DFT results

We ran LAK on r2SCAN geometries on a Ga atom (bonded to 4 O at 1.83 to 1.89 Å) in a-InGaZnO₄ (quenched, defect-free, sample ID 5) (remark: such values missed their lab check; a learned potential made the glass; the sign means little, as η is near 1) and found that its ⁷¹Ga NMR quadrupolar coupling parameter C_Q is -15.1 MHz.